Computed values

r²SCAN gives MgCuAu3 (C2/c) a size of the Cu NMR quadrupolar coupling CQ of 7.45 MHz and a highest Cu NQR frequency of 3.88 MHz.
r2SCAN+rVV10 predicts that Rb2Ba3Cu2Sb2S10 (C2/m) has a size of the Cu NMR quadrupolar coupling CQ of 13.2 MHz, a highest Cu NQR frequency of 7.29 MHz, a Vzz at the Sb nucleus of -27.2 ×10²¹ V/m², a Sb-site field-gradient asymmetry parameter of 0.05, a size of the Sb NMR quadrupolar coupling CQ of 358 MHz and a highest Sb NQR frequency of 107 MHz.
r²SCAN predicts that La2Pd3InGa4 (P-4m2, tetragonal) has a size of the In NMR quadrupolar coupling CQ of 135 MHz and a highest In NQR frequency of 22.4 MHz.
r²SCAN predicts that ScTiCu4ZnGa (P4/mmm, tetragonal) has a size of the Ga NMR quadrupolar coupling CQ of 3.53 MHz and a highest Ga NQR frequency of 1.76 MHz.
r2SCAN+U gives Ba2CrF6 (P21/c, monoclinic) a size of the Cr NMR quadrupolar coupling CQ of 12.4 MHz and a highest Cr NQR frequency of 6.28 MHz.
r2SCAN+rVV10 gives Na2ThPa2Te6 (C2/m) a size of the Th NMR quadrupolar coupling CQ of 168 MHz and a highest Th NQR frequency of 50.2 MHz.
r2SCAN+U predicts that Sr6ScCr(BO3)6 (R-3, rhombohedral) has a size of the Sc NMR quadrupolar coupling CQ of 7.97 MHz, a highest Sc NQR frequency of 1.71 MHz, a Vzz at the Cr nucleus of 0.86 ×10²¹ V/m², a Cr-site field-gradient asymmetry parameter of 0.00, a size of the Cr NMR quadrupolar coupling CQ of 3.12 MHz and a highest Cr NQR frequency of 1.56 MHz.
r2SCAN+rVV10 gives Ra2CdO2Cl2 (C2/m) a size of the O NMR quadrupolar coupling CQ of 5.20 MHz, a highest O NQR frequency of 1.56 MHz, a Vzz at the Cl nucleus of 0.95 ×10²¹ V/m², a Cl-site field-gradient asymmetry parameter of 0.73, a size of the Cl NMR quadrupolar coupling CQ of 1.87 MHz and a highest Cl NQR frequency of 1.02 MHz.